Calculated properties

We ran transition-state theory on r2SCAN+rVV10 on 1-octanethiol adsorbed on amorphous HfO2 with 6.7 OH per nm² (2.39 nm² cell) (remark: not checked against measurements; one patch of a glass that a learned potential made) and found that its Arrhenius activation energy for molecular desorption (250 °C) is 1.42 eV, its base-10 logarithm of the Arrhenius A factor for non-dissociative desorption in s⁻¹ at 250 °C is 19.5, its log10(k_des/s⁻¹) for molecular desorption at 150 °C is 2.5, its log10(k_des/s⁻¹) for molecular desorption at 250 °C is 5.8, its log10(k_des/s⁻¹) for molecular desorption at 350 °C is 8.0 and its log10(k_des/s⁻¹) for molecular desorption at 450 °C is 9.6.